DFT results

Ni2RuWRe2O11F (Amm2, no. 38) by r²SCAN -> formation energy -1.69 eV per atom
ThRu2P2 (Pnma, no. 62) by r2SCAN+rVV10 -> formation energy -1.15 eV per atom
KNa3Ba4B24Se4 (C2, no. 5) by r²SCAN -> formation energy -0.64 eV per atom
SrGa2P2 (R-3m, no. 166) by r2SCAN+rVV10 -> formation energy -0.79 eV per atom
CoCr2O6 (P42/mnm) by r²SCAN -> formation energy -1.83 eV per atom
Bi7MoO8(NO3)8 (Cm) by r2SCAN+rVV10 -> formation energy -0.76 eV per atom
LiGaTe2 (P-4m2) by r2SCAN+rVV10 -> formation energy -0.69 eV per atom
TiAs2O5 (C2, no. 5) by HSE -> formation energy -1.92 eV per atom